Calculated properties

Q: What does PBEsol ΔSCF on r2SCAN+rVV10 geometries give for a surface Hf atom (bonded to 6 O, and to O of the adsorbate; 1.3 Å below the adsorbate-free surface's top heavy atom) beside intact adsorbed H2O2 on bare, unpassivated (-111) surface of the monoclinic polymorph of HfO2 (adsorbate coverage of 0.76 per nm²) (remark: its lab check passed, but had no case like this; its calibration, in a metal, may not carry over; at best metastable, as a reacted form is lower; less sure for a transition metal in a compound)?
A: The Hf 4f7/2 core-level binding energy (CLBE, from the surface's pre-adsorption vacuum level, aligned to one measured peak) is 21.24 eV.

Task: estimate the harmonic transition-state theory on rev-vdW-DF2 result for the reaction RhF6* → RhF5* + F* on Si-terminated MnP-type RhSi(011) (axes b < a < c) precovered with 20.2 Rh per nm² (1.58 nm² cell) (remark: this method missed its lab check on clean surfaces' barriers; an adsorbed state may be short-lived; may be too fast, as any rise to the separated fragments isn't counted).
Answer: log₁₀ of the forward rate constant kf (s⁻¹) at 200 °C 9.6, log₁₀ of the forward rate constant kf (s⁻¹) at 300 °C 10.1 and log₁₀ of the forward rate constant kf (s⁻¹) at 400 °C 10.5

Task: estimate the CCSD(T)//ωB97X-D3(BJ) result for cleavage of the ZrCl4–AsH3 bond in gas-phase ZrCl4(AsH3) (remark: not checked against measurements).
Answer: energy required to break the bond at T = 0 K 0.27 eV

Task: estimate the ωB97M-V//r2SCAN+rVV10 result for TaCl5 adsorbed on bare wurtzite ZnO(10-10) (coverage 0.75 per nm², reacted: split into TaCl3 (on O and Zn) and 2 × Cl (on Zn), 2 Ta-Cl bonds opened) (remark: not checked against measurements; other products may be lower).
Answer: reactive adsorption energy relative to the gas-phase molecule (negative = exothermic) -4.32 eV

Q: What does r2SCAN meta-GGA give for O diffusion along the coincidence interface of Rh(111) with TiN(001) (coincidence-site match of 16:11 surface cells, θ = 4.3°, TiN strain 2.4%, -0.8%) (remark: this method missed its lab check; an idealized interface)?
A: The ΔE for moving the solute from its most stable bulk Rh site to the segregation site (negative = downhill) is -2.03 eV.

Q: What does ωB97M-V//ωB97X-D3(BJ) give for the reactant complex of the gas-phase ligand exchange PtF6 + SiH3N(CH3)2 → Pt(N(CH3)2)F5 + SiH3F (triplet) (remark: not checked against measurements; strong spin-orbit coupling is left out)?
A: The H_rel (298 K, separated reactants as zero) is -283.4 kJ/mol.

Task: estimate the r2SCAN meta-GGA result for chromium replacing molybdenum in Mo2N (space group I4_1/amd) (remark: not checked against measurements; the host's order may not be its lowest; the perfect host can distort, which makes this less sure; the ideal crystal is unstable in this method; may not be converged with the cell's size).
Answer: Cr impurity formation energy, referenced to bulk Cr and bulk Mo -0.52 eV

Q: What does HSE06 + one-dimensional multiphonon theory give for aluminum replacing silicon adjacent to a carbon vacancy in 4H-SiC (C_h–Si_k site pair, total magnetization 1 μ_B (q = 0) and 0 μ_B (q = -1)) (remark: the spin is unsure; other routes probably dominate; such values missed their lab check badly, and real capture can be far faster)?
A: The hole trapping cross-section at 300 K, direct multiphonon mechanism, trap charge -1 before capture is 3e-24 cm², the hole trapping cross-section at 450 K, direct multiphonon mechanism, trap charge -1 before capture is 2.1e-23 cm², the hole capture coefficient Cp at 300 K by direct multiphonon capture, initial charge state -1 is 2.8e-17 cm³/s and the local Arrhenius activation energy of the cross-section for capturing a hole at charge -1, near 300 K is 0.10 eV.

Task: estimate the DFT (PBEsol) result for wurtzite-type ZnO containing Sc at 12.5% of cation sites and charge-balancing cation vacancies at 6.25% of cation sites (zero stress, one Zn39Sc6O48 special quasirandom structure (SQS)).
Answer: lattice parameter a 3.277 Å and c-axis lattice constant 5.121 Å

Q: What does HSE06 on r2SCAN geometries give for an O atom (bonded to 2 In and 1 Zn; 3.43 Å from the defect) at an O vacancy holding two H (charge 0; as two H on metals; the missing O was bonded to 1 In, 1 Ga and 2 Zn; nearest metals Ga at 1.6 Å, Zn at 1.9 Å, In at 2.5 Å, Zn at 2.7 Å and Zn at 3.4 Å) in a-InGaZnO (In:Ga:Zn = 4:2:3) (remark: such values missed their lab check; a learned potential made the glass)?
A: The oxygen-17 quadrupolar coupling C_Q is 5.61 MHz.

Q: What does HSE06 on r2SCAN geometries give for an In atom (bonded to 6 O; 3.29 Å from the defect) at an O vacancy with two H 4.3 Å away (charge 0; as two H on metals; the missing O was bonded to 4 In; the metals nearest to the vacant site are In at 2.2 Å, In at 2.7 Å, In at 2.7 Å, In at 2.9 Å and Zn at 3.0 Å) in amorphous In-Zn-O with In:Zn = 1:2 (remark: such values missed their lab check, which had only other elements; a learned potential made the glass; includes a lasting rearrangement of the glass)?
A: The quadrupole coupling constant C_Q of ¹¹⁵In is -234 MHz.

Q: What does r2SCAN+rVV10//rev-vdW-DF2 give for cyclo[C(CH2)CHCHCHCH] adsorbed on Rh(100) (remark: the same calculation in rev-vdW-DF2 missed its lab check on binding energies)?
A: The adsorption free energy in the harmonic approximation at 200 °C and 10 Pa is -3.18 eV, the adsorption free energy in the harmonic approximation at 300 °C and 10 Pa is -2.89 eV and the adsorption free energy in the harmonic approximation at 400 °C and 10 Pa is -2.61 eV.

Task: estimate the HSE06 hybrid DFT result for cadmium-doped wurtzite ZnS (41.7% of cation sites) (zero stress, one Zn28Cd20S48 special quasirandom structure (SQS)) (remark: this method missed its lab check).
Answer: computed energy gap (counting any defect levels) 2.72 eV

Task: estimate the r2SCAN on HSE06 geometries result for a carbon-vacancy complex in Ge (at the measured lattice, charge -3, spin 1/2, about Cs symmetry, nucleus: Ge with 1 C at 1.99 Å and 3 Ge at 2.49 to 2.51 Å, 1.99 Å from the atom with the most spin, mean of 3 alike).
Answer: spin-up minus spin-down electron count in the atom's Voronoi cell -0.016 electrons

Task: estimate the HSE06 (partly with r2SCAN force constants) + T-matrix result for fluorine replacing selenium in ZnSe (charge state +1, F relaxed off-center) (remark: not checked against measurements; the defect's scattering is probably a little low; a charged defect's resonance can depend on the cell's size).
Answer: lowest resonant phonon-scattering frequency, sharp or broad, from the scattering phase shifts 2.9 THz

Task: estimate the RPBE//rev-vdW-DF2 result for SiH3N(CH3)2* dissociating to N(CH3)2* + SiH3* on Co/Si-terminated CoSi(100) carrying 0.6 preadsorbed iPr-dad per square nanometre (1.56 nm² cell, iPr-dad: 1,4-diisopropyl-1,4-diazabutadiene) (remark: only an estimate, as no saddle converged; the clean surface's cell may differ in width).
Answer: ETS(covered) − ETS(clean), both relative to the gas phase -0.04 eV

Q: What does r2SCAN+rVV10 give for NH2 adsorbed on bare α-Al2O3(1-102) (coverage 0.82 per nm², intact)?
A: The shortest interfacial N-Al bond, adsorbate N to substrate Al is 1.96 Å, the shortest N-H···O hydrogen bond length, from adsorbate H to acceptor O is 1.92 Å and the largest Δd(N-H) on adsorption is -0.010 Å.

Task: estimate the rev-vdW-DF2 result for the elementary step Ru(acac)2(CO)2(ads) → Ru(acac)(CO)2(ads) + acac(ads) on O-precovered Ru(10-15) (5.9 O/nm²) (1.69 nm² cell, acac: acetylacetonate) (remark: this method missed its lab check on clean surfaces' barriers; the layer rearranges into a higher form than its reference, and a lower one may exist; the search may have missed a lower arrangement of the layer; DFT didn't follow the whole path).
Answer: Ea from the adsorbed reactant 1.17 eV and energy of the activated complex relative to the reactant in the gas phase -0.82 eV

Task: estimate the DD-PBE0 on HSE06 geometries result for osmium replacing gallium in GaP (0 charge state, S = 1/2, near-C3v symmetry).
Answer: total net spin on gallium atoms 0.20 electrons, total net spin on osmium atoms 0.43 electrons and total net spin on phosphorus atoms 0.36 electrons

Task: estimate the r2SCAN meta-GGA result for Zr interface diffusion at the Cu(111) ∥ TaN(0001) CSL interface (WC-type TaN, Ta termination) (coincidence-site match of 4:3 surface cells, θ = 30°, TaN strain -0.6%, -0.6%) (remark: this method missed its lab check; an idealized interface).
Answer: ΔE for moving the solute from its most stable bulk Cu site to the segregation site (negative = downhill) -0.26 eV

Q: What does r2SCAN meta-GGA give for Ni occupying Si sites at the coincidence-lattice interface of tetragonal WSi2(110) against Ti-terminated TiN(111) (solute at the most open of the Si sites, 0.71 nm² of interface per solute, matching 4:9 surface unit cells, rotated 0.2°, TiN at 1.2% and 0.4% strain) (remark: not checked against measurements; an idealized interface, with no sites tried inside the TiN)?
A: The solute binding energy relative to a substitutional site in bulk WSi2, negative if bound is -0.11 eV.

Q: What does DFT (PBEsol) give for interstitial O at the Σ5 (210)[001] symmetric tilt grain boundary in fcc Cu (1 O/(0.14 nm² GB), tension ⊥ GB, T = 0 K, fixed lateral cell, 30-site bicrystal, min. width 3.6 Å, GB–GB distance 12 Å, ε vs. clean bicrystal length, tension > 0) (remark: a rearranged structure's, as it has already given way in part)?
A: The normal stress at 18% strain is 10.3 GPa and the normal stress at 21% strain is 13.2 GPa.

Task: estimate the r2SCAN meta-GGA result for the argon interstitial in orthorhombic YF3 (remark: the guest may have taken a host atom's site; this charge state isn't settled).
Answer: d_min(Ar–F), q = +1 2.58 Å

Task: estimate the rev-vdW-DF2 with spin-orbit coupling result for the In2S3/In2S3 bilayer with α-In2Se3-type layers, sixfold sides facing each other and stacking sequence AbBcA BaCcB (in-plane lattice strained -4% along both axes, site letters run upward, cations lowercase and anions uppercase) (remark: not checked against measurements; a layer's own planes slip at some shifts, so it may keep its form only by symmetry).
Answer: difference in mean electrostatic potential at the atomic sites (upper layer minus lower) 12.6 mV

Task: estimate the r2SCAN on HSE06 geometries result for sodium replacing magnesium adjacent to sodium replacing magnesium in MgO (charge 0, spin 1, about D2h symmetry, nucleus: Na with 6 O at 2.20 to 2.30 Å, part of the defect, 2.3 Å from the atom with the most spin, mean of 2 alike) (remark: HSE06, which gave the structure, may spread the hole too far).
Answer: ²³Na NQCC -2.58 MHz and spin-up minus spin-down electron count in the atom's Voronoi cell 0.006 electrons

Task: estimate the G0W0@ωB97X-D3(BJ)//ωB97X-D3(BJ) result for gaseous Ru(CO)2(PF3) (name: dicarbonyl(trifluorophosphine)ruthenium) (remark: not checked against measurements).
Answer: BE of occupied level 13 (levels counted from the highest, degeneracies grouped) 19.1 eV, BE of occupied level 14 (levels counted from the highest, degeneracies grouped) 19.2 eV, BE of occupied level 15 (levels counted from the highest, degeneracies grouped) 22.5 eV, BE of occupied level 16 (levels counted from the highest, degeneracies grouped) 34.7 eV, BE of occupied level 17 (levels counted from the highest, degeneracies grouped) 38.2 eV and BE of occupied level 18 (levels counted from the highest, degeneracies grouped) 39.7 eV

Q: What does r2SCAN on HSE06 geometries give for aluminum replacing zirconium adjacent to tantalum replacing hafnium in HfZrO4 (space group Pc) (polar orthorhombic phase, Hf and Zr in alternate (001) planes, charge -1, spin 1/2, about C1 symmetry, nucleus: O with 2 Zr at 2.10 to 2.22 Å, 1 Ta at 2.16 Å and 1 Hf at 2.25 Å, 2.16 Å from the atom with the most spin) (remark: in a test radical the isotropic part was over 25% off the all-electron value)?
A: The ¹⁷O isotropic hyperfine coupling constant is -3.71 MHz and the anisotropic ¹⁷O hyperfine coupling constant b (A∥ = a + 2b) is -4.37 MHz.

Task: estimate the HSE06 hybrid DFT result for gallium replacing tin adjacent to antimony replacing tin in rutile SnO2 (space group P4_2/mnm) (charge +1, spin 1/2, about Cs symmetry, nucleus: Sn with 6 O at 2.05 to 2.09 Å, 4.72 Å from the atom with the most spin, mean of 2 alike) (remark: the isotropic part lacks core polarization).
Answer: tin-119 hyperfine tensor eigenvalue with the smallest absolute value 16.6 MHz, intermediate-magnitude principal value of the ¹¹⁹Sn hyperfine tensor 19.8 MHz and largest-magnitude principal value of the ¹¹⁹Sn hyperfine tensor 19.9 MHz

Task: estimate the r2SCAN+rVV10//rev-vdW-DF2 result for the reaction MoH2(EtCp)2* → MoH2(cyclo[C(CH2CH2)CHCHCHCH])(EtCp)* + H* on Mo(110) precovered with 9.1 NH per nm² (slab cell with a surface area of 1.75 nm²) (remark: the same calculation in rev-vdW-DF2 missed its lab check on clean surfaces' barriers; the layer has a lower arrangement that the search missed; the program warned about an electronic state; the layer rearranges into a higher form than its reference, and a lower one may exist).
Answer: energy of the activated complex relative to the reactant in the gas phase -1.66 eV and ETS(covered) − ETS(clean), both relative to the gas phase 2.84 eV

Q: What does r2SCAN meta-GGA give for an In atom (neighbours O at 2.04, 2.11, 2.22 and 2.23 Å; H at 1.84 Å; nearest metal In at 3.14 Å; 1.84 Å from the defect) at an O vacancy with one H 2.5 Å away (charge -1; as H on metal; the missing O was bonded to 2 In, 1 Ga and 1 Zn; the metals nearest to the vacant site are In at 1.8 Å, In at 1.9 Å, In at 2.7 Å, In at 3.3 Å and Ga at 3.6 Å) in a-InGaZnO (In:Ga:Zn = 5:1:3) (remark: such values missed their lab check, which had only other elements; a learned potential made the glass; it may ionize in a larger cell; metals trap two of the electrons, and in HSE06 such forms are almost never as stable as charge +1)?
A: The quadrupole coupling constant C_Q of ¹¹⁵In is 275 MHz and the quadrupolar asymmetry parameter ηQ is 0.57.

Q: What does ωB97M-V//ωB97X-D3(BJ) give for gaseous Y(OAc)2 (name: bis(acetato)yttrium) (remark: not checked against measurements)?
A: The AIE is 5.10 eV.

Task: estimate the HSE06 on r2SCAN+rVV10 geometries result for polar orthorhombic (Pca21) Hf0.75Zr0.25O2 with Sr on 3.12% of the cation sites and compensating vacancies on 1.56% of the O sites (stress-free, one quasi-random Hf23Zr8SrO63 cell) (remark: not checked against measurements).
Answer: computed energy gap (counting any defect levels) 5.12 eV